First-principles data

In$_{2}$AlGaSSe$_{3}$ (Pm, No. 6) was studied in LDA (remark: doubtful: it includes the strain energy of another functional's geometry), where its mixing energy relative to In$_{2}$Ga$_{2}$SSe$_{3}$ and In$_{2}$Al$_{2}$SSe$_{3}$ in the Pm structure equals -6.282 meV atom⁻¹.